DFT results

compound & space group & theory & calculated bandgap energy [eV] \\
\hline
GePdSe & Pca2$_1$ & r²SCAN & 0.00 \\
Hg3O2Cl2 & P21/c & HSE & 1.34 \\
Li2TiO3 & C2/m & DD-r²SCANH & 5.58 \\
Li2HfI6 & R3 & HSE & 3.01 \\
Cl$_3$Tl & C2/m & HSE & 3.31 \\
Cu$_3$NbS$_4$ & Fmm2 & HSE & 2.32 \\
wolframite-type NaO$_8$ScW$_2$ & - & r²SCAN & 3.66 \\
Cs$_6$In$_2$Pb$_3$Sn$_4$ & P1 & HSE & 1.12 \\
CsCuTe & P63/mmc & HSEsol & 1.47 \\
F$_5$O$_4$P$_3$ & Cm & HSE & 6.54 \\
Na2ZnPo2 & Ibam & HSE & 1.58 \\
LaNaS$_2$ & R$\bar{3}$m & GW (G₀W₀@r²SCAN) & 3.74 \\